formula & system & method & remark & E_B(C 1s) (adsorbate-free surface E_vac = 0, calibrated to one experimental line) [eV] \\
\hline
bare α-Al2O3(0001) & C atom (bonded to O and 2 C) of intact adsorbed hexafluoroacetylacetone (enol), coverage 0.73 per nm² & HSE06 ΔSCF on r²SCAN+rVV10 geometries & its lab check passed, but had no case like this; at best metastable, as a reacted form is lower; a bond of the surface opens & 292.54 \\
a-SiO₂ functionalized with OH at 4.1 groups/nm² & C atom (bonded to H, 2 C and Mg; one of 6 alike) of intact adsorbed MgCp2, adsorption density 0.69 nm⁻² & r²SCAN ΔSCF on r²SCAN+rVV10 geometries & its lab check passed, but had no case like this; one small patch, and a learned potential made the glass; the surface is metastable, as it has a lower form; partly dissociated, with a bond stretched by over 18% & 288.81 \\